Simulation summary

## CaH2F2 [Pa-3]
r2SCAN results
density: 2.95 g/cm³
energy above competing phases: 140 meV/atom
cohesive energy: 4.11 eV/atom

## ZrCu2Si2 [I4/mmm]
r2SCAN results
density: 6.40 g/cm³
states at Fermi level: 0.20 per eV per atom

## ordered K0.5Na0.5BO2 [R32]
r2SCAN results
density: 2.42 g/cm³
energy above competing phases: 33 meV/atom
cohesive energy: 5.61 eV/atom

## MnRh2H [I-4m2]
r2SCAN results
density: 9.73 g/cm³
energy above competing phases: 54 meV/atom
cohesive energy: 4.29 eV/atom
states at Fermi level: 0.60 per eV per atom

## Tl3VO4 [Imm2]
r2SCAN results
density: 7.69 g/cm³
cohesive energy: 4.46 eV/atom

## GdF3 [P63/mmc]
r2SCAN results
density: 7.35 g/cm³
energy above competing phases: 48 meV/atom
cohesive energy: 6.03 eV/atom
experimental value: GdF3 (orthorhombic YF3 type, Pnma): density 7.047 g/cm³ (X-ray density, X-ray diffraction)

## Ca2InS2I3 [C2/m]
r2SCAN results
density: 3.63 g/cm³
energy above competing phases: 53 meV/atom
cohesive energy: 3.57 eV/atom

## PtHfSe2S2 [P2/m]
r²SCAN+D4 results
density: 7.25 g/cm³
energy above competing phases: 138 meV/atom

## ZnAlSbTe [R3m]
r2SCAN results
density: 4.88 g/cm³
energy above competing phases: 9 meV/atom
cohesive energy: 2.88 eV/atom

## Li3ScF6 [R3], spin-unpolarized
r2SCAN results
density: 2.91 g/cm³
cohesive energy: 4.99 eV/atom

## Bi2IrSe4Cl [C2/m]
optB86b-vdW results
density: 8.36 g/cm³
energy above competing phases: 34 meV/atom

## LiLuHg6 [P-6m2]
r2SCAN results
density: 12.99 g/cm³
energy above competing phases: 0 meV/atom
cohesive energy: 1.35 eV/atom
states at Fermi level: 0.36 per eV per atom

## AgGeF5 [I-4]
r²SCAN+rVV10 results
density: 4.73 g/cm³
energy above competing phases: 36 meV/atom
cohesive energy: 3.90 eV/atom

## Zn2Mo3O8 [P63mc]
r2SCAN results
density: 6.36 g/cm³
energy above competing phases: -31 meV/atom
cohesive energy: 5.27 eV/atom

## Pb2As [P-3m1]
r²SCAN+rVV10 results
density: 9.37 g/cm³
energy above competing phases: 66 meV/atom
cohesive energy: 3.11 eV/atom
states at Fermi level: 0.46 per eV per atom

## Ti3Mo4B8C2 [Immm]
r2SCAN results
density: 6.67 g/cm³
energy above competing phases: 50 meV/atom
cohesive energy: 6.67 eV/atom
states at Fermi level: 0.21 per eV per atom

## TiGe2O6 [P-31m]
r2SCAN results
density: 5.57 g/cm³
energy above competing phases: 68 meV/atom
cohesive energy: 5.53 eV/atom

## ScRhPdSn2 [P3m1]
r2SCAN results
density: 8.28 g/cm³
cohesive energy: 4.72 eV/atom
states at Fermi level: 0.246 per eV per atom

## HoZrN2 [R-3m]
r2SCAN results
density: 9.08 g/cm³
energy above competing phases: -9 meV/atom
states at Fermi level: 0.23 per eV per atom

## Li2AuAl [F-43m]
r2SCAN results
density: 6.73 g/cm³
energy above competing phases: -42 meV/atom
cohesive energy: 3.07 eV/atom
states at Fermi level: 0.29 per eV per atom

## LiYSe2 [R-3m], spin-unpolarized
r²SCAN+rVV10 results
density: 4.62 g/cm³
cohesive energy: 4.81 eV/atom

## Mg3Pd4Ga [Im-3m]
PBEsol results
density: 7.83 g/cm³
states at Fermi level: 0.39 per eV per atom

## Lu3Si4H2 [P-62m]
r2SCAN results
density: 7.29 g/cm³
cohesive energy: 4.51 eV/atom
states at Fermi level: 0.43 per eV per atom

## Ba5SrC12O12N12 [R32]
r²SCAN+rVV10 results
density: 3.81 g/cm³
energy above competing phases: -5 meV/atom
cohesive energy: 6.11 eV/atom